First-principles data

BaTe3 (P-421m) by PBE+D3 (remark: doubtful: it includes the strain energy of another functional's geometry) => E_f -0.88 eV per atom
ordered Cd0.5Mg0.5S0.5Se0.5 (R3m) by LDA (remark: doubtful: it includes the strain energy of another functional's geometry) => E_f -0.95 eV per atom
KRbZrF6 (P-3m1) by LDA (remark: doubtful: it includes the strain energy of another functional's geometry) => E_f -3.59 eV per atom
Si5C3Sn2 (Imm2) by r²SCAN (remark: doubtful: it includes the strain energy of another functional's geometry) => E_f 0.77 eV per atom